Simulation summary

Ru segregated at the Σ3 (111)[1-10] symmetric tilt grain boundary in fcc Ir, Γ = 1/0.77 atoms/nm²
functional: GGA-PBEsol
remark: the same calculation in r2SCAN missed its lab check
segregation energy at the most stable site, relative to a substitutional site in bulk Ir (negative = favorable segregation): -0.04 eV